DFT results

| Compound | Case | Method | Remark | Energy change on moving the solute from its most stable bulk Rh site to the most stable segregation site (negative if bound) [eV] |
|---|---|---|---|---|
| W at the Σ5 (210)[001] symmetric tilt grain boundary in fcc Rh | 1.24 solute atoms per nm² | PBEsol | the same calculation in r2SCAN missed its lab check | -0.08 |